DFT results

1. Ti2SiGe, (010) film, about 7 Å thick (on the ordered crystal's own axes), with Pt for the outermost Ge: r²SCAN electron work function 4.05 eV
2. SbPbBiO6 (P312), neutral Sb interstitial, 27-atom cell: r²SCAN (remark: doubtful: the result may have an error that comes from the set-up or the analysis) maximum host-atom displacement 2.490 Å
3. TaTi3Si3Ge (#25), vanadium substituting for Ti (site 1 of 3), 1 in 12: r²SCAN length of lattice vector a 3.568 Å, unit-cell edge length b 4.494 Å, length of lattice vector c 7.510 Å, doped-site bond distance d_avg, averaged over the 12 nearest neighbours 2.774 Å, relative change in volume per atom -0.635 %
4. TaMoN2 (#156): PBEsol electronic DOS in a window of about ±0.4 eV centered on the Fermi energy 0.316 states/eV per atom
5. silica, (110) slab, about 12 Å thick: r²SCAN electron affinity χ 4.16 eV
6. fcc cobalt(110), 8.7 Å film: PBE E_surf 2.44 J/m²; vs measured: Co (Fm-3m): mean surface energy = 1.95 J/m² (solid at melting point)
7. CsKSnCl6(110) (#216), 11.2 Å film: PBE E_surf 0.07 J/m²
8. CaMg3F8 (#221): PBEsol crystallographic density D_x 3.388 g/cm^3, ⟨d_NN⟩ 2.178 Å, length of lattice vector a 5.064 Å, average distance between Ca and its 8 nearest neighbours 2.262 Å, average distance between Mg and its 8 nearest neighbours 2.171 Å
9. TiWMoNi (F-43m): SevenNet-0 (machine-learned potential) enthalpy of formation -0.22 eV/atom
10. In2AlBO6 (#155): GW (G0W0 from PBE) theoretical electronic band gap 3.79 eV
11. LaPdGa3 (#119): PET-OMat-S (machine-learned potential) cell volume per atom 20.1 A^3/atom
12. 1T-platinum diselenide (#164), neutral interstitial Li, under +2.4% of biaxial strain in the (0001) plane, 27-atom cell: optB88-vdW electronic DOS in a window of about ±0.4 eV centered on the Fermi energy 0.298 states/eV per atom
13. Ba2CaHf3O9 (#38): PBEsol cell volume per atom 14.1 A^3/atom
14. Na2LiRh3O6 (#12): r²SCAN formation energy referenced to the R-3m phases of NaRhO2 and LiRhO2 13.40 meV/atom
15. ScInN2(110) (#123), 6.8 Å film: PBEsol (remark: doubtful) electron work function 4.01 eV
16. WGeSi(100) (#65), 9.2 Å film: revPBE electron work function 4.28 eV
17. ScNbB2 (Pmn21), (100) surface, 9.5 Å film: PBE theoretical electronic band gap 0.00 eV
18. AgLiH4N2 (#43): PET-MAD-S 1.6 (machine-learned potential) (remark: doubtful: it relaxed to a cell whose proportions differ from the given one's by over 8%) highest zone-center phonon frequency of the computed cell 3493 1/cm
19. molybdenum disulfide, nanosheet, under +1.2% of biaxial strain in its plane: PBEsol IP 5.95 eV
20. ruthenium(110) (#225), 8.1 Å film: PBEsol (remark: doubtful: it includes the strain energy of another functional's geometry) E_surf 3.19 J/m²
21. Fe2S3 (R-3c), neutral Fe vacancy, 30-atom cell: PBE (remark: doubtful) average nearest-neighbor outward relaxation at the defect site 0.000 Å, maximum host-atom displacement 0.071 Å
22. TiGeO4(010) (#65), 16.3 Å film: HSE06 theoretical electronic band gap 2.63 eV
23. CsCl-type RhIn (#221): MACE-MPA-0 (machine-learned potential) enthalpy of formation -0.45 eV/atom
24. calcite-type iron borate (#167): r²SCAN (remark: not the ground state; doubtful: two programs disagree under PBEsol) electronic DOS in a window of about ±0.4 eV centered on the Fermi energy 0.037 states/eV per atom